Computed values

## aqueous cleavage of the B-O bond of [B(OH)3-OSiH3]⁻ (a cluster model of borosilicate glass) by H3PO4, 3 more waters included explicitly, 1 mol dm⁻³ etchant, proceeds dissociatively
ωB97M-V/SMD//B3LYP-D4 results
remark: this method missed its lab check; the change with temperature is unreliable
Gibbs energy barrier at 80 °C (largest rise from the reactants or any minimum reached first): 36.8 kJ/mol
log10 of the Eyring rate per bond in s⁻¹ (80 °C, 1 mol/L of etchant): 7.4
Gibbs energy barrier at 160 °C (largest rise from the reactants or any minimum reached first): 38.2 kJ/mol
log10 of the Eyring rate per bond in s⁻¹ (160 °C, 1 mol/L of etchant): 8.4

## Ge–Ge bond cleavage in the SiGe cluster model Ge(SiH3)2(OH)-GeH3 by HF2⁻ in aqueous solution, extra explicit H2O: 3, etchant: 1 mol/L, pathway: direct, no adduct
ωB97M-V/SMD//B3LYP-D4 results
remark: this method missed its lab check; the change with temperature is unreliable; ωB97M-V's barriers for Ge and SiGe are far above those from measured etch rates
Gibbs energy barrier at 80 °C (largest rise from the reactants or any minimum reached first): 144.1 kJ/mol
log10 of the Eyring rate per bond in s⁻¹ (80 °C, 1 mol/L of etchant): -8.5

## HF-assisted hydrolysis of the Si–Si bond in the silicon cluster model Si(SiH3)F2-SiH3 in aqueous solution, 3 additional explicit H₂O, etchant at 1 mol L⁻¹, associative reaction path
ωB97M-V/SMD//B3LYP-D4 results
remark: this method missed its lab check; the change with temperature is unreliable
Gibbs energy barrier at 80 °C (largest rise from the reactants or any minimum reached first): 106.3 kJ/mol
log10 of the Eyring rate per bond in s⁻¹ (80 °C, 1 mol/L of etchant): -2.9

## aqueous cleavage of the Si-O bond of Si(CH2Cl)(OH)2-OSiH3 (a cluster model of a low-k film or a silane's monolayer) by OH⁻, 3 additional explicit H₂O, etchant at 1 mol L⁻¹, associative reaction path
ωB97M-V/SMD//B3LYP-D4 results
remark: this method missed its lab check; the change with temperature is unreliable
Gibbs energy barrier at 80 °C (largest rise from the reactants or any minimum reached first): 54.7 kJ/mol
log10 of the Eyring rate per bond in s⁻¹ (80 °C, 1 mol/L of etchant): 4.8